DFT results

* scandium-doped Hf$_{0.5}$Zr$_{0.5}$O$_{2}$ in the polar Pca2_1 phase, Sc on 6.25% of cation sites with compensating V_O on 1.56% of O sites, (001) film at +3% biaxial strain, one quasi-random Hf15Zr15Sc2O63 cell, uniform polarization reversal with oxygen crossing the cation planes, through Pbcm: r²SCAN+rVV10 mean anion shift relative to the cation sublattice 0.759 Å, effective charge per anion over the polarization reversal path -2.10 e
* Mo in Im$\bar{3}$m, cubic, B occupying an interstitial site at a ⟨100⟩ dislocation of edge character, Burgers vector ⟨100⟩, line along ⟨011⟩, glide plane (011), one defect per 8.9 Å of line: PBEsol d$_{NN}$(B) in the bulk 1.99 Å, Löwdin partial charge of B in bulk material -0.86 e
* bcc-W(110)/rs-TaN(111)/bcc-W(110) with an N-terminated, 7-atomic-layer TaN film, listed from the bottom up, matched at 6:5:6 surface cells, strained by up to 1.3%, each crystal's close-packed rows turned from the last one's by 19° then 19°: r2SCAN (remark: this method missed its lab check; an idealized interface; a lower structure may exist) interface work of adhesion, TaN/top W 2.52 J/m2
* gaseous WO(OH), name: hydroxooxotungsten: r²SCAN-D4//ωB97X-D3(BJ) (remark: not checked against measurements) ionisation energy (vertical) 8.77 eV, adiabatic ionization potential 8.01 eV, vertical electron affinity EA_v 1.08 eV
* Si-I, H$_{\mathrm{i}}$-Au$_{\mathrm{Si}}$, net spin 1 μB at charge -1 and 0 μB at charge -2: HSE06 (remark: such energies were too low in their lab check) vertical photoionization energy for electron emission from charge state -2 0.27 eV, vertical emission energy for radiative hole capture at charge state -2 0.87 eV
* sinoite (Si$_{2}$ON$_{2}$), Ni$_{\mathrm{Si}}$ center: DD-RSH-CAM (remark: less sure for a partly filled d or f shell; the carriers may be the host's own; a charge may not be stable; the host's gap may be too wide; this method missed its lab check) ε(2+/+) − E$_{v}$ 0.66 eV, E$_{c}$ − ε(2+/+) 7.45 eV
* hydroxylated α-Al$_{2}$O$_{3}$(0001) surface with 15.3 bridging OH groups per nm², band of the antisymmetric Mo-F stretch of F bonded to Mo (mixed with the bend of OH bonded to two Al; 2 modes per cell) at the reacting site before the step O-H* + O-MoF5* → (O)2MoF4* + HF (earlier: MoF6 binds at O-H and loses F as HF), 1.4 nm² cell: PBEsol (remark: such values missed their lab check in r2SCAN+rVV10; less sure, as it couples to atoms that were held) ω$_{harm}$ (intensity-weighted mean) 606 1/cm
* hafnon (HfSiO$_{4}$), N$_{\mathrm{O}}$ center, charge +3, spin 1, about C1 symmetry, nucleus: O with 1 Si at 1.63 Å and 2 Hf at 2.14 to 2.26 Å, 2.5 Å from the atom with the most spin: HSE06 (remark: this charge is never the stable one; a lower, rearranged state exists) smallest-magnitude principal value of the ¹⁷O hyperfine tensor -4.06 MHz, principal component of A(¹⁷O) with the second-largest magnitude -4.10 MHz, largest-magnitude principal value of the ¹⁷O hyperfine tensor -19.0 MHz, core-polarization contribution to the ¹⁷O isotropic hyperfine coupling constant 3.81 MHz
* monoclinic ZrO$_{2}$ (P21/c), clamped to the polar phase's (001) plane at -2% biaxial strain, in its own lowest orientation: r2SCAN (remark: not checked against measurements) mean static k value at fixed strain 19.1, zero-frequency out-of-plane permittivity, strain-clamped, with the long axis along the film normal and an in-plane twofold axis 16.2, average high-frequency dielectric constant ε$_{∞}$ 4.89, smallest principal component of the clamped static dielectric tensor 15.9, intermediate principal static dielectric constant at constant strain 20.3, highest principal static relative permittivity at constant strain 21.2
* stack of two antiparallel PtSe$_{2}$ monolayers slipping from the AbC AcB to the AbC BaC stacking sequence, at +2% biaxial strain, sites lettered from the bottom, anions in capitals: HSE06-D3(BJ) on r²SCAN+rVV10 geometries (remark: not checked against measurements) change in the electrostatic potential step (top vacuum minus bottom vacuum) -179.7 mV, 2D switchable OOP polarization (half the absolute change in dipole moment per area) 0.796 pC/m
* monoclinic HfO$_{2}$, W$_{\mathrm{i}}$ center, charge +3, spin 1/2, about C1 symmetry, nucleus: Hf with 7 O at 2.07 to 2.21 Å, 2.85 Å from the atom with the most spin: HSE06 (remark: hardly checked against measurements for such a metal; the isotropic part lacks core polarization) isotropic hyperfine coupling constant of ¹⁷⁷Hf -1.29 MHz, ¹⁷⁷Hf dipolar HFC A$_{dip}$ (A∥ = A$_{iso}$ + 2A_dip) 4.21 MHz
* a Ge dangling bond (backed by two Ge and one O) near the interface of Al2O3 on Ge(001), 0.9 Å into the Ge from interface 1, the upper (001) face of Ge against Al2O3, total charge 0, reaction: Ge• + H2 → Ge-H + H: r²SCAN+rVV10 + transition-state theory with a kT/h prefactor (remark: one path at one site in one model; the released atom ends up bonded, not free; not checked against measurements) decadic logarithm of the forward rate constant in 1/s, corrected for zero-point energy, at 125 °C 5.7, decadic logarithm of the forward rate constant in 1/s, corrected for zero-point energy, at 400 °C 8.9
* a-In–Ga–Zn–O with cation ratio In:Ga:Zn = 2:1:2, O atom (bonded to 3 In and 1 Zn; 2.75 Å from the defect) at an O vacancy (charge 0; the missing O was bonded to 1 In, 1 Ga and 1 Zn; nearest metals Ga at 1.6 Å, Zn at 1.6 Å, In at 2.0 Å, In at 3.5 Å and Ga at 3.6 Å): LAK on r²SCAN geometries (remark: such values missed their lab check; a learned potential made the glass) ¹⁷O NMR quadrupolar coupling parameter C_Q 2.04 MHz
* N-doped amorphous Ga-Zn-O (one N_O, Ga:Zn = 2:1), at an O site originally bonded to Ga at 1.81 Å, Ga at 1.88 Å, Zn at 1.99 Å, Fermi level at the conduction band minimum, against ½N2 and ½O2: r2SCAN (remark: a learned potential made the glass; not checked against measurements, and a related check on crystals missed; one site in one model) defect formation energy, q = +1 5.85 eV, defect formation energy, q = -1 3.77 eV
* H-precovered 4H-SiC(000$\bar{1}$) surface with bilayer steps, bare only where the reaction needs open sites, reaction SiHCl3(g) → SiHCl2* + Cl* (dissociative adsorption; SiHCl2 goes to the C atom and Cl to the Si atom) at an atom of a step's edge and a top atom bonded to it (bare Si and bare C), 2.62 nm² cell: transition-state theory on ωB97M-V//r²SCAN+rVV10 (remark: r2SCAN+rVV10 missed its lab check on barriers) log10 of the gas-surface reaction rate in s⁻¹ per free site at a reactant gas pressure of 1 Torr and 1100 °C 3.2, log10 of the gas-surface reaction rate in s⁻¹ per free site at a reactant gas pressure of 1 Torr and 1350 °C 3.0, log10 of the gas-surface reaction rate in s⁻¹ per free site at a reactant gas pressure of 1 Torr and 1600 °C 2.8
* AlF overlayer on RhAl(110) with both Al and Rh exposed, 1.01 nm² cell: rev-vdW-DF2 work function Φ at 7.9 nm⁻² 4.26 eV, adsorbate Bader charge, averaged over the adlayer, at 7.9 adsorbates/nm² 0.69 e, work function Φ at 9.9 nm⁻² 4.50 eV, work function Φ at 10.9 nm⁻² 4.50 eV, work function Φ at 11.9 nm⁻² 4.62 eV
* the gas-phase dissociative electron attachment e⁻ + Al(MeCp) → Al + MeCp⁻: ωB97M-V//ωB97X-D3(BJ) (remark: not checked against measurements) thermodynamic threshold energy at 0 K 2.40 eV
* amorphous InGaZnO4 of low density (5.24 g/cm³), Zn atom (neighbours O at 1.86, 1.96 and 1.98 Å; nearest metal Zn at 2.87 Å; 2.13 Å from the defect) at an O vacancy (charge +1; the missing O was bonded to 1 In, 1 Ga and 1 Zn; nearest metals In at 1.8 Å, Zn at 2.1 Å, Ga at 2.8 Å, In at 3.0 Å and Ga at 3.3 Å): r2SCAN (remark: a learned potential made the glass; this form is never the stable one in HSE06) integrated s spin density within the atom's PAW sphere 0.002 electrons, α minus β p-electron population in the atom's PAW sphere 0.005 electrons, on-site d spin population (PAW sphere) 0.007 electrons
* SiF$_{4}$(a) → SiF$_{3}$(a) + F(a) on the Ir(111) facet: harmonic transition-state theory on RPBE//rev-vdW-DF2 log10 of the backward rate constant in site⁻¹ s⁻¹ at 300 °C and unit coverages 6.9, log10 of the reactive sticking coefficient at 300 °C -16.4
* an isolated pair of neutral S and Zn atoms, lowest electronic state found, classical scattering by the repulsive part of the potential, Zn striking S at rest, by laboratory energy: scalar-relativistic r²SCAN (remark: not checked against measurements) S$_{n}$ at 304 eV 408 eV Å², S$_{n}$ at 912 eV 729 eV Å², S$_{n}$ at 3039 eV 1290 eV Å², S$_{n}$ at 9118 eV 1820 eV Å²
* a-WO$_{3}$ with 4.1 OH/nm² (W native oxide model), reaction Ru(C6H6)(chd) → C12H13Ru* + H* (by C-H scission; Ru(C6H6)(chd) = (benzene)(1,3-cyclohexadiene)ruthenium), 1.46 nm² cell, gas at 10 Pa: transition-state theory on rev-vdW-DF2//r²SCAN+rVV10 (remark: this method missed its lab check on sticking probabilities; a lower path may exist; one patch of a glass that a learned potential made; with estimated vibrations) log10[k(250 °C)/s⁻¹] for the adsorbed precursor state reacting -1.1
* aqueous conversion of [TiO(C2H3O2)(OH)2(H2O)2]⁻ (distorted octahedral, singlet, ligand bound by 1 carboxyl O) to [Ti(C2H3O2)(OH)4]⁻ (trigonal bipyramidal, singlet, ligand bound by 1 carboxyl O), balanced by liquid water; ligand, in any protonation state: acetate: r²SCAN-D4/SMD//B3LYP-D4 with no outer waters (remark: not checked against measurements) ΔG⦵ at 25 °C -15.9 kJ/mol
* diffusion of the Ni self-interstitial along the Σ5 (310)[001] symmetric tilt grain boundary in fluorite NiSi2: PBEsol (remark: not checked against measurements; the defect's lowest form includes an antisite, and might come apart; a path might leave an antisite behind) barrier height for diffusive migration along [001] 1.25 eV, excess migration barrier over bulk for the easiest direction -0.34 eV, migration barrier in the easiest direction minus the bulk's, plus the segregation energy -1.90 eV
* initially bare TiN(100), then modified (N replaced by O: 2.8 per nm²), recoil ejection of O from the surface, kick along the outward normal to the O atom, which has 5 O-Ti bonds to the surface and lies 0.14 Å below the highest atom, 0.71 nm² cell at 0 K: PBEsol on r²SCAN geometries (remark: not checked against measurements) unrelaxed removal energy of neutral O (all atoms fixed) 8.43 eV